crystal & space group & case & functional & remark & result \\
\hline
cubic PdSe$_2$ & - & - & vdW-DF3-opt2 & - & density of states within about 0.4 eV of the Fermi level 0.583 states/eV per atom \\
Y3Zn2Ga & P4/mmm & neutral O interstitial, 24-atom cell, from the pure elements & GGA-PBEsol & - & formation energy -4.53 eV \\
Co$_3$CuAl$_4$ (110) surface & P4/mmm & 10.0 Å film & BEEF-vdW & doubtful: it includes the strain energy of another functional's geometry & surface energy 1.99 J/m² \\
Pd$_5$HgSe & P4/mmm & Te atom occupying a Se lattice site, 1 in 4 & PET-OMAD-S (machine-learned potential) & - & substitution energy 0.11 eV \\
Pb2SeTe & Pmm2 & neutral Se vacancy, 32-atom cell & DFT-LDA & - & computed gap between filled and empty levels 0.000 eV \\
Hf$_4$GeSi & I422 & - & r²SCAN & - & volume 18.8 Å³ per atom \\
RhO2 & Pa-3 & - & PBEsol+DMFT & - & largest lasting moment of a d shell in the paramagnet 0.222 μB; largest instantaneous moment of a d shell 1.361 μB; mass enhancement of the quasiparticles 1.196 \\
TbPd2Sn & - & (110)-cut slab, thickness ≈ 10 Å & GGA-PBEsol & - & magnetic moment 1.48 μB per atom \\